Y3CoNi8 (R-3m) was studied in r2SCAN meta-GGA (remark: the magnetic order is undecided), where its net moment equals 0.23 μB/atom.
Fe5Rh7 (P4/mmm) was studied in r2SCAN meta-GGA, where its net moment equals 2.04 μB/atom.
Within DFT (PBE), calcium tellurite (P6_3mc) is found to have a net moment of 0.00 μB/atom.
LiTi2Mn2Al (C2/m) was studied in r2SCAN meta-GGA, where its net moment equals 0.58 μB/atom.